{"formula": "ScInAl2N4", "sg": "No. 115", "xc": "GGA-PBEsol", "lowest optical-branch frequency at the BZ center (negative for an imaginary mode) [cm⁻¹]": 116.1, "ε_∞ (isotropic average)": 5.979, "Tr(κ_L)/3 at 300 K [W m-1 K-1]": 56.93, "lattice contribution to the thermal conductivity normal to the c axis at 300 K [W m-1 K-1]": 74.03, "κ_L,c(300 K) [W m-1 K-1]": 22.75, "orientation-averaged phonon thermal conductivity at 300 K for isotopically pure material [W m-1 K-1]": 57.13}
{"formula": "Ge4AsP3", "sg": "No. 107", "xc": "GGA-PBEsol", "lowest optical-branch frequency at the BZ center (negative for an imaginary mode) [cm⁻¹]": 70.74}